Computed values

| crystal | space group | case | method | average S 2p3/2 screening shift [eV] |
|---|---|---|---|---|
| Zn5Al2S8 | C2 | element: S | DFT (r2SCAN) | 0.92 |